Simulation summary

Mg₂RuGa (space group #194), Ag substitutional on Ru (Ag_Ru), substituted fraction x = 1/8; r2SCAN (remark: doubtful); substitution energy E_sub: 0.2 eV